Simulation summary

r2SCAN predicts that O on P's site in zinc-blende GaP (F-43m) has a nearest-neighbour distance dNN of O (neighbour: Ga), charge 0 of 2.12 Å, a displacement of O from the lattice site in charge state 0 of 0.07 Å, a nearest-neighbour distance dNN of O (neighbour: Ga), charge -1 of 2.08 Å and a displacement of O from the lattice site in charge state -1 of 0.10 Å.
HSE06 predicts that an O_{Sb} center in zinc blende GaSb (F-43m, #216) has a nearest-neighbour distance dNN of O (neighbour: Ga), charge +1 of 2.03 Å, a displacement of O from the lattice site in charge state +1 of 0.59 Å, a nearest-neighbour distance dNN of O (neighbour: Ga), charge -1 of 1.98 Å and a displacement of O from the lattice site in charge state -1 of 0.72 Å.